Calculated properties

monoclinic ZrO2 (P21/c), Nb on Zr's site next to Sc on Zr's site, charge 0, atom: Nb with 7 O at 1.88 to 2.31 Å, part of the defect | HSE06 ΔSCF on r²SCAN geometries (remark: such values missed their lab check, which had only other elements) | Nb 3d core-level shift with respect to Nb_Zr in the +1 charge state: -0.26 eV